{"compound": "isolated F atom on suspended monolayer h-BN with one N monovacancy", "system": "after relaxation the defect differs on its two sides, one called upper", "method": "rev-vdW-DF2 on r²SCAN+rVV10 geometries", "remark": "barely checked against measurements", "adsorption energy at the most favorable site (isolated-atom reference, positive if exothermic) [eV]": 6.76, "energy relative to ½ F2, at its deepest site [eV]": -5.58, "energy of the most stable site referenced to the pristine-sheet adatom [eV]": -4.68}
{"compound": "iridium (Ir)", "space_group": "Fm-3m", "system": "defect pair of silicon and off-center oxygen, each replacing one iridium atom,, cell with 108 lattice sites, actual separation 2.97 Å, nominal site separation 2.72 Å, 1 bridging host atom, O 3-fold coordinated to Ir", "method": "r²SCAN", "remark": "this method missed its lab check on indium's pairs in Cu and Ag; may include binding to the vacancy beside O; the interaction reaches far, so further shells and periodic images may matter", "pair binding energy (positive when binding is favorable) [eV]": 0.246}
{"compound": "ruthenium metal (Ru)", "space_group": "P63/mmc", "system": "pair of substitutional copper (replacing ruthenium) and interstitial oxygen atoms, supercell of 96 sites, pair distance 2.83 Å, 3 shared host neighbours, O with 4 neighbouring Ru", "method": "RPBE on rescaled r²SCAN geometries", "remark": "not checked against measurements; the interaction reaches far, so further shells and periodic images may matter; may not be converged with the k-mesh", "pair binding energy (positive when binding is favorable) [eV]": 0.027}
{"compound": "molybdenum (Mo)", "space_group": "Im-3m", "system": "pair of substitutional aluminum (replacing molybdenum) and interstitial boron atoms, supercell of 108 sites, pair distance 1.96 Å, 4 shared host neighbours, B with 5 neighbouring Mo", "method": "RPBE on rescaled r²SCAN geometries", "remark": "not checked against measurements; too high if a lone guest has a lower form; the interaction reaches far, so further shells and periodic images may matter", "pair binding energy (positive when binding is favorable) [eV]": 0.275}
{"compound": "single Y atom on suspended single-layer 1T-TiS2 with one V_S in the top face", "method": "r²SCAN+rVV10", "remark": "this method missed its lab check", "adsorption energy at the most stable site, relative to the isolated atom (positive = bound) [eV]": 6.09, "penetration transition-state energy vs. free atom [eV]": -4.19, "E_f at the lowest-energy site (μ_Y = bulk Y) [eV]": -1.76, "transition-state energy for passing through the sheet, relative to bulk Y [eV]": 0.14, "most favourable site energy, adatom on the perfect sheet taken as zero [eV]": 0.46, "energy at the top of the pass-through path measured from the adatom state on the pristine monolayer [eV]": 2.36}
{"compound": "cobalt (Co)", "space_group": "Fm-3m", "system": "pair of substitutional titanium (replacing cobalt) and interstitial oxygen atoms, supercell of 108 sites, pair distance 1.89 Å, 4 shared host neighbours, O with 5 neighbouring Co", "method": "r²SCAN", "remark": "not checked against measurements; r2SCAN overstates cobalt's moment", "pair binding energy (positive when binding is favorable) [eV]": 0.906}
{"compound": "elemental silver (Ag)", "space_group": "Fm-3m", "system": "substitutional In-Mn pair (both on Ag sites), supercell with 108 lattice sites", "method": "RPBE on rescaled r²SCAN geometries", "remark": "the same calculation in r2SCAN missed its lab check on indium's pairs in Cu and Ag", "binding energy E_b in the most energetically favorable arrangement identified (positive values indicate attraction) [eV]": 0.015}
{"compound": "one N atom on freestanding graphene with a 21.8° 5-7 tilt boundary", "method": "HSE06-D3(BJ) on r²SCAN+rVV10 geometries", "remark": "barely checked against measurements", "adsorption energy at the most favorable site (isolated-atom reference, positive if exothermic) [eV]": 2.04, "energy relative to ½ N2, at its deepest site [eV]": 2.83, "energy of the most stable site referenced to the pristine-sheet adatom [eV]": -1.63}
{"compound": "one Au adatom on 6% biaxially tensile-strained free-standing monolayer 1H-MoS2 with two S vacancies, one on each face, as near as they can be", "method": "r²SCAN+rVV10", "remark": "this method missed its lab check", "adsorption energy at the most stable site, relative to the isolated atom (positive = bound) [eV]": 4.35, "penetration transition-state energy vs. free atom [eV]": -4.25, "E_f at the lowest-energy site (μ_Au = bulk Au) [eV]": -0.53, "transition-state energy for passing through the sheet, relative to bulk Au [eV]": -0.44, "most favourable site energy, adatom on the perfect sheet taken as zero [eV]": -3.24, "energy at the top of the pass-through path measured from the adatom state on the pristine monolayer [eV]": -3.15}
{"compound": "copper (Cu)", "space_group": "Fm-3m", "system": "substitutional Mn-P pair (both on Cu sites), 4.41 Å pair in a 108-site cell, parent sites 4.37 Å apart, 2 host atoms common to both first shells", "method": "PBEsol on rescaled r²SCAN geometries", "remark": "the same calculation in r2SCAN missed its lab check on indium's pairs in Cu and Ag", "pair binding energy (positive when binding is favorable) [eV]": 0.016}
{"compound": "aluminum (Al)", "space_group": "Fm-3m", "system": "pair of substitutional ruthenium (replacing aluminum) and interstitial oxygen atoms, supercell of 108 sites, pair distance 3.37 Å, 2 shared host neighbours, O with 4 neighbouring Al", "method": "PBEsol on rescaled r²SCAN geometries", "remark": "not checked against measurements; may not be converged with the k-mesh", "pair binding energy (positive when binding is favorable) [eV]": 0.043}
{"compound": "one niobium atom on free-standing monolayer 1H-WSe2 with a vacancy of one tungsten and three of its selenium neighbours (cut from the upper face)", "method": "RPBE on r²SCAN+rVV10 geometries", "remark": "the same calculation in r2SCAN+rVV10 missed its lab check", "adsorption energy at the most stable site, relative to the isolated atom (positive = bound) [eV]": 7.94, "most favourable site energy, adatom on the perfect sheet taken as zero [eV]": -6.71}